{"compound": "gallium(III) arsenide (GaAs)", "system": "As(Ga)-Be(Ga), charge 0, spin 1/2, about Cs symmetry, nucleus: As with 3 Ga at 2.48 to 2.49 Å and 1 As at 2.52 Å, 4.13 Å from the atom with the most spin, mean of 2 alike", "method": "HSE06", "remark": "the isotropic part lacks core polarization; in a test radical the isotropic part was over 25% off the all-electron value", "principal ⁷⁵As hyperfine value (smallest in size) [MHz]": 65.1, "principal ⁷⁵As hyperfine value (middle in size) [MHz]": 65.7, "principal ⁷⁵As hyperfine value (largest in size) [MHz]": 201}